Simulation summary

V2Li3Sb4 in P63/mmc by DFT (PBEsol) → calculated bandgap energy 0.0 eV